r2SCAN+rVV10 predicts that a shorted metal-ferroelectric-metal structure of Pca2_1 Hf0.5Zr0.5O2(001) with Mo(110) as top and bottom electrodes (6 cation planes thick, ordered alloy, bcc Mo strained to fit the film, abrupt single-domain model, polarization counted from cubic fluorite, at the interface that the polarization points away from) (remark: not checked against measurements) has a number of contacts from film O to electrode Mo, normalized by interface area of 18.9 per nm², a shortest O(film)–Mo(electrode) distance of 2.07 angstrom, a mean contact distance between the film's oxygen and the electrode's molybdenum atoms of 2.19 angstrom, a number of contacts from film Hf to electrode Mo, normalized by interface area of 12.6 per nm², a shortest Hf(film)–Mo(electrode) distance of 2.93 angstrom and a mean contact distance between the film's hafnium and the electrode's molybdenum atoms of 3.41 angstrom.